First-principles data

[DFT-PBEsol] Pd2Se3Sn (P-3, no. 147), neutral Pd self-interstitial, simulation box of 36 atoms: density of states N(E) averaged over approximately EF ± 0.4 eV = 0.482 states/eV per atom
[HISS+SOC] MgMoO6Te (P2_12_12, no. 18), 2D form, layer count 1: calculated bandgap energy = 4.8 eV
[DFT-r2SCAN] FeGeHf (I4/mmm, no. 139): net magnetization = 0.9 Bohr magnetons per atom
[vdW-DF-C09] AuCa4Pt (P4/mmm, no. 123): density of states N(E) averaged over approximately EF ± 0.2 eV = 0.436 states/eV per atom, isotropic shear modulus μ (Hill approximation) = 12.96 GPa, E_Hill = 35.52 GPa, second-order elastic constant C11 = 62.45 GPa, second-order elastic constant C12 = 48.80 GPa, second-order elastic constant C13 = 25.59 GPa
[optB88-vdW] P2SbSn4 (10-11) (R-3m, no. 166), film thickness 10.5 Å: density of states N(E) averaged over approximately EF ± 0.2 eV = 0.434 states/eV per atom
[DFT-r2SCAN] RuNi3Si4 (R3), neutral Ni-on-Si antisite (next to 5 Ni, 2 Ru and 6 Si), 32-atom cell: density of states N(E) averaged over approximately EF ± 0.4 eV = 0.301 states/eV per atom
[DFT-PBEsol] CuEuGa3 (100) (I4mm, no. 107), film thickness 8.4 Å (remark: not the ground state): average distance from each atom to its closest neighbor = 2.567 Å, slab thickness between the outermost nuclei = 6.495 Å, closest atom–atom distance = 2.366 Å
[BEEF-vdW] GaHfSb2Zr5 (Amm2, no. 38): calculated bandgap energy = 0.0 eV
[SevenNet-0 (machine-learned potential)] Ni3Pt2Si2 (C2/m, no. 12): average volume per atom = 13 A^3/atom
[r²SCAN+D3(BJ)] stannite Cu2CdSnSe4 (I-42m), Ru substituting for Cu, 1 in 8: M_tot per cell = 2.926 Bohr magnetons, maximum spin magnetic moment on a single atom = 1.655 Bohr magnetons
[DFT-r2SCAN] Pd7ZnSb2As2 (C2/m), Al substituting for Zn, 1 in 4: density of states N(E) averaged over approximately EF ± 0.4 eV = 0.408 states/eV per atom
[DFT-r2SCAN] lacunar spinel V4GeSe8 (F-43m), (001) surface, 5.0 Å film (remark: doubtful: the result may owe much to the strain of another method's geometry): net magnetization = 0.5 Bohr magnetons per atom
[DFT-HSE06] CdPb5Se3Te3 (P3m1, no. 156), neutral Te monovacancy (site 1 of 3), simulation box of 36 atoms: mean radial displacement of the defect's first coordination shell (positive outward) = -0.141 Å, maximum host-atom displacement Δr_max = 0.375 Å
[DFT-r2SCAN] CoLa5Sn (P4/mmm, no. 123), substitutional Rh impurity at the Co site, 1 out of 4: density of states N(E) averaged over approximately EF ± 0.4 eV = 1.118 states/eV per atom
[DFT-r2SCAN] In3Ir (110) (Pnma, no. 62), film thickness 8.3 Å: workfunction = 4.1 eV
[DFT-HSE06] Fe2Ir3Zn (P4/mmm, no. 123): calculated bandgap energy = 0.0 eV